| crystal | system | theory | remark | segregation energy from the eighth atomic layer to the sixth atomic layer (negative if favourable) [eV] |
|---|---|---|---|---|
| clean GaAs(001)-c(4×4)α | neutral Sb atom on As's site, 1.28 nm² cell | RPBE//r²SCAN+rVV10 | r2SCAN+rVV10 missed its lab check | 0.00 |